Calculated properties

According to DFT-HSE06, interstitial H near the interface of amorphous Al2O3 on β-Ga2O3(-201) (0.2 Å into the β-Ga2O3 from interface 1, bonded to 1 O at charge +1, bonded to 3 Al at charge -1) (remark: one site in one model; this method missed its lab check) has an A_iso(1H) of the atom with the highest spin population, q = 0 of 847.5 MHz.
According to DFT-HSE06, interstitial H near the interface of SiO2 on the polar faces of GaN (in GaN, 4.8 Å from interface 2 on its N face (000-1) facing SiO2, relaxed with 1 N bond(s) at charge +1 and 3 Ga bond(s) at charge -1) (remark: one site in one model; this method missed its lab check) has an A_iso(1H) of the atom with the highest spin population, q = 0 of 1181.5 MHz.